DFT results

CoNi<sub>4</sub>Si<sub>10</sub> (I4/m), biaxial ε<sub>∥</sub> = +2%, (001) plane; GGA-PBEsol (remark: doubtful); strain energy per atom 5.953 meV atom⁻¹
PtPd<sub>3</sub>CuAl<sub>3</sub> (P4mm), -3.6% biaxial strain in (100), no Poisson relaxation; r²SCAN (remark: doubtful); strain energy per atom 45.56 meV atom⁻¹
Cd<sub>3</sub>Zn<sub>3</sub>S<sub>5</sub>Se (Cm), biaxial ε<sub>∥</sub> = +0.5%, (001) plane; PET-OMAD-S (machine-learned potential); strain energy per atom 0.377 meV atom⁻¹; direction-averaged in-plane stress σ<sub>ip</sub> (positive for tension) 0.520 GPa
ordered Ta<sub>0.5</sub>Nb<sub>0.5</sub>C (P-6m2), +2.4% biaxial strain in (11-20), no Poisson relaxation; PET-OMat-S (machine-learned potential); strain energy per atom 26.79 meV atom⁻¹; direction-averaged in-plane stress σ<sub>ip</sub> (positive for tension) 14.50 GPa
Pt<sub>2</sub>Pd<sub>2</sub>GeSi<sub>3</sub> (Pm), -3.6% uniaxial deformation along [100], cell otherwise fixed; CHGNet 0.3.0 (machine-learned potential); strain energy per atom 10.14 meV atom⁻¹; σ (uniaxial, tension positive) -6.139 GPa
zinc-blende beryllia, biaxial ε<sub>∥</sub> = +1.6%, (111) plane; WC; strain energy per atom 5.685 meV atom⁻¹; direction-averaged in-plane stress σ<sub>ip</sub> (positive for tension) 8.198 GPa
In<sub>2</sub>GaAlO<sub>6</sub> (R3), -1.5% uniaxial strain parallel to [11-20]; MACE-MPA-0+D3(BJ) (machine-learned potential); strain energy per atom 1.844 meV atom⁻¹; σ (uniaxial, tension positive) -3.617 GPa
Pb<sub>3</sub>Sn<sub>2</sub>S<sub>5</sub> (C2/m), strained +2.25% in shear between [100] and [010]; LDA; strain energy per atom 0.795 meV atom⁻¹; tangential stress 0.456 GPa
WSeTe, 2D form, strained -2.4% along both in-plane axes; r²SCAN; strain energy per atom 16.64 meV atom⁻¹; average in-plane stress (tensile positive) -3.454 N/m
beta-silicon nitride, +2.4% uniaxial strain parallel to [0001]; GGA-PBE (remark: doubtful); strain energy per atom 8.823 meV atom⁻¹
NaYPd<sub>10</sub> (P6/mmm), +0.8% uniaxial strain parallel to [0001]; SevenNet-l3i5 (machine-learned potential); strain energy per atom 0.662 meV atom⁻¹; σ (uniaxial, tension positive) 1.440 GPa
zinc-blende ZnS (F-43m), -0.75% biaxial strain in the (110) plane; PET-OMat-S (machine-learned potential); strain energy per atom 0.947 meV atom⁻¹; direction-averaged in-plane stress σ<sub>ip</sub> (positive for tension) -1.025 GPa
Ge3Si3N8 (R3), -4.5% biaxial strain in the (0001) plane; GGA-PBEsol; strain energy per atom 71.97 meV atom⁻¹; direction-averaged in-plane stress σ<sub>ip</sub> (positive for tension) -25.20 GPa
ScIn<sub>2</sub>GaN<sub>4</sub> (P3m1), +2.4% biaxial strain in (0001), no Poisson relaxation; CHGNet 0.3.0 (machine-learned potential); strain energy per atom 12.69 meV atom⁻¹; direction-averaged in-plane stress σ<sub>ip</sub> (positive for tension) 5.551 GPa
ordered Cd<sub>0.5</sub>Zn<sub>0.5</sub>Te (Cm), +3% biaxial strain in (001), no Poisson relaxation; r²SCAN (remark: doubtful); strain energy per atom 15.56 meV atom⁻¹
Mn2CoNiP2 (P21/m), +3% shear strain between [001] and [010]; SevenNet-0 (machine-learned potential); strain energy per atom 1.994 meV atom⁻¹; tangential stress 1.889 GPa
TiMoCo<sub>4</sub> (P-6m2), strained +2.4% in shear between [0001] and [1-100]; SevenNet-l3i5 (machine-learned potential); strain energy per atom 0.950 meV atom⁻¹; tangential stress 1.045 GPa
bismuth(III) telluride, 2D form, strained +1% along both in-plane axes; GGA-PBE; strain energy per atom 1.280 meV atom⁻¹; average in-plane stress (tensile positive) 0.651 N/m
Lu<sub>2</sub>ScInN<sub>4</sub> (I-4m2), -2.25% biaxial strain in (110), no Poisson relaxation; GGA-PBEsol; strain energy per atom 20.62 meV atom⁻¹; direction-averaged in-plane stress σ<sub>ip</sub> (positive for tension) -11.76 GPa
2H-tin(IV) sulfide (P-3m1), +2.4% biaxial strain in (0001), no Poisson relaxation; PBE+D3(BJ); strain energy per atom 11.83 meV atom⁻¹; direction-averaged in-plane stress σ<sub>ip</sub> (positive for tension) 3.415 GPa
t-zirconium dioxide, biaxial ε<sub>∥</sub> = +1.2%, (001) plane; rigid-ion Morse (force field) (remark: doubtful); strain energy per atom 7.198 meV atom⁻¹; direction-averaged in-plane stress σ<sub>ip</sub> (positive for tension) 8.550 GPa
ZnSiO3 (R32), +3.6% uniaxial strain along [0001]; GGA-PBE; strain energy per atom 12.93 meV atom⁻¹; σ (uniaxial, tension positive) 12.84 GPa
Al<sub>4</sub>PAs<sub>2</sub>Sb (Pmm2), +0.5% uniaxial strain parallel to [001]; GGA-PBEsol; strain energy per atom 0.117 meV atom⁻¹; σ (uniaxial, tension positive) 0.337 GPa
NiAl5 (C2/m), +4.5% biaxial strain in the (001) plane; r²SCAN (remark: doubtful); strain energy per atom 29.61 meV atom⁻¹